Calculated properties

Task: estimate the r²SCAN ΔSCF on r²SCAN+rVV10 geometries result for a C atom (in C4H10AlO3; bonded to 3 H and C) of the adsorbed product of the step O-AlEt2* + O3 → O-AlEt(CH2CH2-OOOH)* (earlier: AlEt3 monomer binds at O-H and loses Et as C2H6) on hydroxylated α-Al2O3(0001) termination with 15.3 μ-OH/nm² (θ = 0.73 nm⁻²) (remark: not checked against measurements; the product may have lower forms).
Answer: C 1s core-level shift with respect to C bound to 3 H and one C in gas-phase triethylaluminum -1.78 eV, C 1s initial-state shift with respect to C bound to 3 H and C in the gas-phase AlEt3 molecule -0.94 eV and screening contribution to the C 1s CLS with respect to C bonded to 3 H and C in AlEt3(g) -0.84 eV

Task: estimate the G0W0@ωB97X-D3(BJ)//ωB97X-D3(BJ) result for gaseous Si(CF3)F (name: fluoro(trifluoromethyl)silicon).
Answer: ionization energy of occupied level 1, counted from the highest, degenerate levels grouped 10.5 eV, ionization energy of occupied level 2, counted from the highest, degenerate levels grouped 14.1 eV, ionization energy of occupied level 3, counted from the highest, degenerate levels grouped 15.2 eV, ionization energy of occupied level 4, counted from the highest, degenerate levels grouped 15.8 eV, ionization energy of occupied level 5, counted from the highest, degenerate levels grouped 16.8 eV and ionization energy of occupied level 6, counted from the highest, degenerate levels grouped 18.7 eV